DFT results

GaAlSe₃ (space group Cmc2₁), uniaxially strained by -1% along [001] | rev-vdW-DF2 | hole conductivity effective mass (directional harmonic mean): 0.627 m_0 | total energy per atom referenced to zero strain: 0.847 meV per atom | uniaxial stress (+ tensile, − compressive): -1.112 GPa
Li₂InScSSe₃ (space group P1) | PBEsol | hole conductivity effective mass (directional harmonic mean): 1.084 m_0
Cd5ZnS2Te4 (space group Cm), +3% biaxial strain in the (001) plane | PBEsol | hole conductivity effective mass (directional harmonic mean): 0.407 m_0 | mean in-plane normal stress in the tension-positive convention: 2.312 GPa
Al₅Sb₃Se₃ (space group Pmm2) | r2SCAN+D4 | hole conductivity effective mass (directional harmonic mean): 0.285 m_0
FrAg₂CuSe₂ (space group C2/m) | mBJ | hole conductivity effective mass (directional harmonic mean): 0.886 m_0
PbSnS₂ (space group Amm2) | rVV10 | hole conductivity effective mass (directional harmonic mean): 0.228 m_0
Rb₆GaBAs₄ (space group C2), same cell size and shape as Cs₆GaBAs₄ | vdW-DF-C09 | hole conductivity effective mass (directional harmonic mean): 1.944 m_0
wurtzite ZnTe (space group P63mc), -0.8% biaxial strain in the (10-10) plane | N12 | hole conductivity effective mass (directional harmonic mean): 0.256 m_0 | total energy per atom referenced to zero strain: 0.903 meV per atom | mean in-plane normal stress in the tension-positive convention: -0.762 GPa; vs experiment: unstrained ZnTe (zincblende, F-43m): hole mass = 0.6 m_e